{"compound": "WCoMg2O6", "space_group": "P2_1/c, monoclinic", "method": "r2SCAN+U", "elastic constant C44 [GPa]": 77.6, "elastic constant C55 [GPa]": 86.0, "elastic constant C66 [GPa]": 69.2, "elastic constant C15 [GPa]": 0.7, "elastic constant C25 [GPa]": -4.5, "elastic constant C35 [GPa]": 4.2}
{"compound": "Ca3AgC", "space_group": "P-1", "method": "r2SCAN meta-GGA", "elastic constant C44 [GPa]": 10.9, "elastic constant C55 [GPa]": 13.7, "elastic constant C66 [GPa]": 15.2, "elastic constant C14 [GPa]": -4.5, "elastic constant C15 [GPa]": -3.4, "elastic constant C16 [GPa]": 1.3}
{"compound": "CuPt6Mo", "space_group": "P4/mmm, tetragonal", "method": "r2SCAN meta-GGA", "elastic constant C11 [GPa]": 371, "elastic constant C12 [GPa]": 203, "elastic constant C13 [GPa]": 218, "elastic constant C33 [GPa]": 353, "elastic constant C44 [GPa]": 123, "elastic constant C66 [GPa]": 106}
{"compound": "Hg3Y", "space_group": "P6_3/mmc, hexagonal", "method": "r2SCAN meta-GGA", "elastic constant C11 [GPa]": 84.3, "elastic constant C12 [GPa]": 69.5, "elastic constant C13 [GPa]": 52.1, "elastic constant C33 [GPa]": 116, "elastic constant C44 [GPa]": 20.1}
{"compound": "C11H17NO", "space_group": "C2, monoclinic", "method": "r2SCAN+rVV10", "elastic constant C44 [GPa]": 6.2, "elastic constant C55 [GPa]": 5.6, "elastic constant C66 [GPa]": 3.3, "elastic constant C15 [GPa]": -1.8, "elastic constant C25 [GPa]": -0.1, "elastic constant C35 [GPa]": -0.1}
{"compound": "Al2MgBa2Sb4", "space_group": "C2/m, monoclinic", "method": "r2SCAN+rVV10", "elastic constant C44 [GPa]": 22.5, "elastic constant C55 [GPa]": 22.9, "elastic constant C66 [GPa]": 17.6, "elastic constant C15 [GPa]": -1.9, "elastic constant C25 [GPa]": 0.8, "elastic constant C35 [GPa]": 1.8}
{"compound": "PtLa4PSe2", "space_group": "P2/m, monoclinic", "method": "r2SCAN+rVV10", "elastic constant C11 [GPa]": 94.9, "elastic constant C12 [GPa]": 57.3, "elastic constant C13 [GPa]": 52.7, "elastic constant C22 [GPa]": 116, "elastic constant C23 [GPa]": 57.2, "elastic constant C33 [GPa]": 104}
{"compound": "MoLaBO6", "space_group": "P2_1/c, monoclinic", "method": "r2SCAN meta-GGA", "elastic constant C44 [GPa]": 52.6, "elastic constant C55 [GPa]": 30.2, "elastic constant C66 [GPa]": 23.6, "elastic constant C15 [GPa]": -7.4, "elastic constant C25 [GPa]": -5.8, "elastic constant C35 [GPa]": 5.6}